{"formula": "hexagonal GaInO3", "case": "under biaxial strain of -4.5% in the (11-20) plane", "xc": "GW (G0W0 from PBE)", "calculated band gap E_g [eV]": 3.41, "experimental value": "unstrained GaInO3 (β-Ga2O3 type, C2/m): band gap 3.3 eV (approximate)"}
{"formula": "Ag3Co3Sn2 intermetallic", "sg": "#160", "case": "treated as non-magnetic", "xc": "LDA", "calculated band gap E_g [eV]": 0.00}